Zr6C5N (P-31m) by r2SCAN => average DOS within approximately ±0.4 eV of the Fermi level 0.244 states/eV per atom
TiGeO4(100) surface (Imm2), 5.6 Å film by rigid-ion Morse (force field) => specific surface energy 0.30 J/m²